Computed values

We ran HSE06+rVV10 on r2SCAN+rVV10 geometries on Ti adatom on a free-standing 1T-ZrS2 monolayer containing a single top-layer S vacancy (remark: not checked against measurements; may not be converged; a trap on the path costs more to leave; from below, a trap on the path costs more to leave) and found that its through-layer migration barrier for an atom landing on the upper face, relative to its landing site is 1.21 eV and its energy barrier for penetration through the sheet from below, measured from the landing site is 1.93 eV.
We ran HISS on interstitial O2 in low-density a-InGaZnO4 (5.53 g/cm³) (adjacent to a void, where the charge 0 state is a triplet O2 molecule with no metal bound to either O) (remark: a learned potential made the glass; not checked against measurements, and a related check on crystals missed; one site in one model) and found that its (0/2-) charge transition level below the CBM is 0.57 eV, its (0/-) charge transition level below the CBM is 0.23 eV and its (-/2-) charge transition level below the CBM is 0.91 eV.
We ran ωB97M-V/SMD//B3LYP-D4 on the fourth intermediate in the aqueous cleavage of the Si-N bond of Si(NH2)2(OH)-NHSiH3 (a cluster model of silicon nitride) by water (3 further explicit waters, in pure water, associative path; at this point: adduct) and found that its bond order (Wiberg) of the Si–N linkage to the departing fragment is 0.36, its net atomic charge of the silicon centre from intrinsic atomic orbitals is 1.75 e and its intrinsic atomic orbital (IAO) charge of the departing nitrogen is -0.93 e.
When Mn at the Si position (MnSi) in β-silicon nitride (P63/m, #176) (charge +1, spin 1, about Cs symmetry, nucleus: N with 2 Si at 1.75 to 1.76 Å and 1 Mn at 1.78 Å, 1.78 Å from the atom with the most spin, mean of 2 alike) is calculated with r2SCAN on HSE06 geometries (remark: in a test radical the isotropic part was over 25% off the all-electron value), the a_iso(¹⁴N) is -0.05 MHz and the ¹⁴N anisotropic hyperfine constant b (A∥ = a + 2b) is 2.06 MHz.
When the aqueous cleavage of the Si-Si bond of SiH(OH)-Si on an edge of a ten-atom cage cut from silicon and capped with H, as on a (100) face (a cluster model of silicon) by HF (3 further explicit waters, etchant at 1 mol/L, associative path) is calculated with PBE0-D3(BJ)/SMD//B3LYP-D4 (remark: this method missed its lab check), the reactant-complex free energy at 25 °C, referenced to the free reactants is 10.2 kJ/mol, the Gibbs energy change from the separated reactants to the first intermediate (adduct) at 25 °C is 53.2 kJ/mol, the ΔG(TS2, Si–Si cleavage) vs. separated reactants at 25 °C is 72.2 kJ/mol, the relative Gibbs energy ΔG of INT2 (bond cleaved, incoming group bound to the central atom, 25 °C, separated reactants as zero) is 60.3 kJ/mol, the free energy of the third transition state (2 hydrogen transfers) relative to the isolated reactants at 25 °C is 58.7 kJ/mol and the free energy of the product complex with respect to the isolated reactants at 25 °C is -49.3 kJ/mol.
We ran rev-vdW-DF2 on the reaction Ti(NH2)I3* → TiI3* + NH2* on N/Ti-terminated TiN(100) (remark: this method puts whole depositions too far uphill) and found that its ΔE_rxn (species adsorbed separately) is 1.54 eV.
When the gas-phase reaction AlH(CH3)Cl → AlCl + CH4 is calculated with transition-state theory on ωB97M(2)//PBE0-D3(BJ) with Lindemann falloff (remark: the same calculation in ωB97M-V missed its lab check on main-group rates; the program warned about an electronic state), the base-10 logarithm of the reaction rate constant in s⁻¹ at 300 °C in N2 at 100 Pa is -18.4.
We ran DFT-HSE06 on Ce at the Al position (CeAl) in w-aluminum nitride (using elemental reference phases for the atomic chemical potentials) (remark: a hybrid suits this metal reservoir poorly; not checked against measurements) and found that its defect formation energy with EF halfway between the VBM and CBM is 2.08 eV, its most stable charge state with the Fermi level at midgap is 0.00 e, its formation energy E_f of the defect with charge +1 for a Fermi level at the top of the valence band is -0.44 eV and its formation energy E_f of the defect with charge 0 for a Fermi level at the top of the valence band is 2.08 eV.
When the reaction Ti(cyclo[CCHCHCHCH])* → Ti* + cyclo[CCHCHCHCH]* on Si-terminated C54-TiSi2(111) precovered with 2.2 Ti(Cp) per nm² (slab area 1.82 × 10⁻¹⁴ cm² per cell) is calculated with RPBE//rev-vdW-DF2 (remark: the program warned about an electronic state; only an estimate, as no saddle converged), the reverse barrier referenced to the products adsorbed separately is 0.42 eV.
When the reaction RuO(OH)* + H* → RuO* + H2O* on the Ru(0001) surface is calculated with r2SCAN+rVV10//rev-vdW-DF2 (remark: this method puts whole depositions too far uphill), the ΔE_rxn (species adsorbed separately) is 0.96 eV.
We ran HSE06 on r2SCAN geometries on a Ga atom (bonded to 4 O; 3.96 Å from the defect) at an O vacancy holding one H (charge +1; as H on metal; the missing O was bonded to 3 Ga; nearest metals Ga at 1.8 Å, Ga at 1.8 Å, Ga at 2.2 Å, Ga at 3.5 Å and Ga at 3.9 Å) in In-Ga-O in the amorphous phase (In:Ga at. ratio 1:5) (remark: such values missed their lab check; a learned potential made the glass) and found that its ⁷¹Ga quadrupole coupling constant (C_Q) is 22.4 MHz.
When an O atom (bonded to 1 In, 1 Ga and 2 Zn at 1.88 to 2.23 Å) in amorphous In-Ga-Zn-O (In:Ga:Zn = 2:1:1) (defect-free, melt-quenched sample 5) is calculated with LAK on r2SCAN geometries (remark: such values missed their lab check; a learned potential made the glass; the sign means little, as η is near 1), the ¹⁷O quadrupolar coupling constant C_Q is 1.19 MHz.